First-principles data

N_O defect in melt-quenched amorphous InGaZnO4 (quench rate: 3 K/ps), at an O site originally bonded to Zn at 1.98 Å, In at 2.15 Å, In at 2.17 Å, In at 2.19 Å, Fermi level at the conduction band minimum, against ½N2 and ½O2 by DD-PBE0 (remark: a learned potential made the glass; not checked against measurements, and a related check on crystals missed; one site in one model) -> E_form, charge state +1 6.62 eV, E_form, charge state -1 3.84 eV
zinc-blende SiC, C self-interstitial, in its lowest form at each charge by hybrid DFT (HSE06) (remark: the spin is unsure; not checked against measurements) -> (0/+1) donor level above the valence band 1.73 eV, linear pressure coefficient of ε(+1/0) − E_VBM 8 meV/GPa, ∂(E_CBM − ε(+1/0))/∂P -10 meV/GPa
hexagonal BaTiSe3, r2SCAN structure by r2SCAN+SOC + Boltzmann transport with a constant mean free path (remark: the same calculation in r2SCAN missed its lab check; without dispersion, so weakly bound layers or chains may lie too far apart; so anisotropic that a polycrystal's value can lie far from the mean) -> effective carrier density derived from the magnitude of the averaged Hall coefficient at 295 K 0.251 ×10²² cm⁻³, Hall mobility at 295 K divided by the mean free path in nm 2.30 cm² V⁻¹ s⁻¹
the reaction AlH2(Me-amd)* → AlH(Me-amd)* + H* on Al-terminated θ-CuAl2(001), Me-amd: N,N'-dimethylacetamidinate by rev-vdW-DF2 (remark: this method puts whole depositions too far uphill) -> ΔrE for separately adsorbed species 0.30 eV
Zn-doped, O-deficient anatase TiO2 (2 Zn_Ti + 2 V_O in 8 f.u.), lowest arrangement found, stress-free, space group P21 by HSE06 on r2SCAN+rVV10 geometries (remark: not checked against measurements; the anatase cell is probably only metastable; the anatase cell is partly reconstructed) -> computed band gap Eg 4.5 eV
amorphous SiO2 of ordinary density, built by bond switching, one H2 molecule, at one cell's lowest site, centred 2.83 Å from the nearest atom of the undisturbed glass, closest contact H to O 2.53 Å by PBE0-D3(BJ) on r2SCAN+rVV10 geometries (remark: not checked against measurements; the glass is a bond-switching model) -> dissolution energy (referenced to the free gas, negative if favorable) -0.14 eV
180° (010) wall between ferroelectric domains of Pca21 orthorhombic Hf0.5Zr0.5O2, with the tetragonal pattern kept and the polar layers in register, cations ordered in planes that alternate along c, at -3% biaxial strain across the polar axis by HSE06 on r2SCAN+rVV10 geometries (remark: not checked against measurements) -> domain-wall energy 397.2 mJ/m², Eb for whole-wall migration by one step, oxygen staying within its cation tetrahedron 42.3 mJ/m²
reaction OsS(g) → Os(g) + S(g) by ωB97M-V//ωB97X-D3(BJ) (remark: not checked against measurements; includes a large, rough spin-orbit shift) -> bond strength (BDE, 0 K) 3.86 eV
Si(100)-(2×1), with one H on each dimer atom, etch step (*Si)2(*SiH)SiH + HCl(g) → (*Si)2SiHCl + *SiH2 (HCl breaking the Si-Si dimer bond; biaxially strained by +2%), 1.23 nm² cell by RPBE//r2SCAN+rVV10 (remark: r2SCAN+rVV10 missed its lab check on barriers) -> activation energy from the adsorbed state 1.53 eV, ΔE‡ measured from the separated reactants 1.60 eV, backward barrier 2.09 eV, Ea,overall (largest value of later-state energy minus earlier-state energy) 1.60 eV
isolated neutral Si–Cd diatomic system, lowest electronic state found, relative to the separate atoms by scalar-relativistic PBE0 (remark: not checked against measurements) -> V(r = 0.2 Å) 11869.3 eV, V(r = 0.25 Å) 7298.0 eV, V(r = 0.3 Å) 4840.7 eV, V(r = 0.35 Å) 3371.7 eV, V(r = 0.4 Å) 2376.1 eV, V(r = 0.45 Å) 1703.6 eV
WCl6 + SiI3 → WCl5 + SiClI3 reaction with all species adsorbed on the Si-terminated (112) surface of the tetragonal phase of WSi2 by harmonic transition-state theory on rev-vdW-DF2 (remark: this method missed its lab check on barriers; an adsorbate has partly split; only an estimate, as no saddle converged; further bonds break past the saddle) -> log10(k_rev/s⁻¹) at 300 °C, per site at unit coverages -1.3
ferroelectric LiTaO3 (space group R3c), Cu on Li's site by r2SCAN with HSE06 band edges (remark: a further charge may be stable; this method missed its lab check) -> lowest thermodynamically stable charge state 0.00 e
dissociation of adsorbed AlH(CH3)2 into adsorbed AlH(CH3) and CH3 on the Al-terminated Al3Ta(110) surface by harmonic transition-state theory on r2SCAN+rVV10//rev-vdW-DF2 (remark: the same calculation in rev-vdW-DF2 missed its lab check on barriers) -> log10 kf(200 °C) in s⁻¹ 7.7, log10 kf(300 °C) in s⁻¹ 8.7, log10 kf(400 °C) in s⁻¹ 9.4, log10(k_rev/s⁻¹) at 300 °C, per site at unit coverages 10.7, log10 of the reactive sticking probability at 300 °C 0.0
(110) surface of molybdenum with a 2×1 superstructure of oxygen in threefold hollows at half-monolayer coverage, C atom (bonded to O and Ru, and to 2 Mo of the surface) of intact adsorbed tricarbonyl(2,3-dimethylbutadiene)ruthenium, coverage 0.89 per nm² by r2SCAN on r2SCAN+rVV10 geometries (remark: at best metastable, as a reacted form is lower) -> net Bader charge of the carbon atom in the ground state 0.32 e, QTAIM charge of C in the presence of the core hole, including the hole's charge -0.35 e, adsorbate Bader electron gain in the core-hole state (overstates charge transfer) 1.05
[Ru(C2H5O7P2)(OH)(H2O)3]⁻ in aqueous solution, octahedral, doublet, ligand bound by 2 phosphoryl O, protonated at alcohol O and phosphoryl O; ligand, in any protonation state: 1-hydroxyethane-1,1-diphosphonate by B3LYP-D4/C-PCM with no outer waters -> shortest bond length from Ru to the ligand's phosphoryl O 2.018 Å, longest bond length from Ru to the ligand's phosphoryl O 2.108 Å, d(Ru–OH) 1.945 Å, minimum Ru–O(H2O) bond distance 2.106 Å, Ru–H2O bond length (max) 2.121 Å
monolayer PtS2 on a polar monolayer of α-In2Se3-type Ga2S3, 1×1 on 1×1 cells, the polar layer strained to fit, the polar layer's dipole towards PtS2, which lies on its fourfold side by r2SCAN+rVV10 (remark: not checked against measurements) -> VB maximum at 0.27 of the Γ-to-M segment (upper vacuum level set to zero) -5.587 eV, share of the VBM partial charge density in layer 1 from the bottom 100 %, share of the VBM partial charge density in layer 2 from the bottom 0.00 %, E_CBM − E_vac(top) at 0.46 of the way from Γ to M -4.622 eV, layer-projected weight of the conduction band minimum (CBM) on layer 1 from the bottom 2 %, layer-projected weight of the conduction band minimum (CBM) on layer 2 from the bottom 98 %
amorphous Al2O3 surface bearing 7.2 OH groups per nm², tricarbonyl(cycloheptatriene)molybdenum adsorbed on a full inhibitor layer of bis(dimethylamino)dimethylsilane (bound by SiMe2(NMe2)2 + H* → SiC4H12N* + C2H7N; 1.8 per nm²), 1.11 nm² cell by r2SCAN+rVV10 (remark: one patch of a glass that a learned potential made; the slab has a lower form) -> d_min(H_molecule–O_surface) 2.31 Å, height of the precursor's Mo relative to the undisturbed layer's topmost non-H atom 2.5 Å, net Bader charge of the adsorbed molecule -0.02 e
the reaction MoONCl3* → MoONCl2* + Cl* on Mo/N-terminated β-Mo2N(001) by harmonic transition-state theory on rev-vdW-DF2 (remark: this method missed its lab check on barriers) -> log10 kf(200 °C) in s⁻¹ 9.9, log10 kf(300 °C) in s⁻¹ 10.4, log10 kf(400 °C) in s⁻¹ 10.7, log10(k_rev/s⁻¹) at 300 °C, per site at unit coverages -2.1
8-formula-unit SrHfO3 perovskite supercell with 2 Ca substituted for Sr, one quasi-random cell, stress-free, space group P21/m by r2SCAN+rVV10 (remark: not checked against measurements) -> effective coordination number (ECN) of strontium 7.8, largest Sr displacement magnitude u_max from ideal positions 0.21 Å, average distance from Hf to its bonded neighbors 2.079 Å, shortest bond distance involving hafnium 2.059 Å, effective coordination number (ECN) of hafnium 6, largest Hf displacement magnitude u_max from ideal positions 0.04 Å
Cu(110) with subsurface interstitial O, 1.8 O atoms/nm², most stable site 2.15 to 4.3 Å deep by r2SCAN+rVV10 on rescaled rev-vdW-DF2 geometries (remark: the same calculation in rev-vdW-DF2 missed its lab check on pure metals) -> energy of absorption of oxygen with respect to gaseous H2O minus H2 (negative when exothermic) 2.49 eV, E − E(O on surface) 1.91 eV
Pt5SiSb (space group P4/mmm, tetragonal), r2SCAN structure by PBEsol + Boltzmann transport with a constant mean free path (remark: the same calculation in r2SCAN missed its lab check) -> initial slope dρ_H/dB of the ordinary Hall resistivity for B ∥ a at 295 K (negative if electron-like) -4.53 ×10⁻¹⁰ m³/C, ordinary weak-field Hall coefficient at 295 K with the field along the c axis (negative for electron-like carriers) 2.27 ×10⁻¹⁰ m³/C, orientation-averaged normal Hall coefficient at 295 K (low field, negative for n-type conduction) -2.27 ×10⁻¹⁰ m³/C
an isolated pair of neutral Al and Sc atoms, lowest electronic state found, spin-unrestricted by scalar-relativistic r2SCAN -> ⟨S^2⟩ at 1.6 Å separation 0.00, ⟨S^2⟩ at 1.8 Å separation 2.03, ⟨S^2⟩ at 2 Å separation 2.06, ⟨S^2⟩ at 2.2 Å separation 6.00, ⟨S^2⟩ at 2.4 Å separation 2.59
wurtzite ZnO, (0001) film at +1% biaxial strain by r2SCAN+rVV10 (remark: not checked against measurements) -> a-axis lattice parameter 3.258 Å, lattice constant c 5.141 Å
Si substituting for Co at the Σ9 (221)[1-10] symmetric tilt grain boundary in fluorite CoSi2, most stable site, one antisite atom per 1.27 nm² by DFT (r2SCAN) -> shortest Si-Co bond length at the antisite atom 2.35 Å, shortest Si-Si bond length at the antisite atom 2.36 Å, Si antisite Bader charge -0.22 e, volume of the Voronoi cell centred on the Si antisite atom 13.8 Å³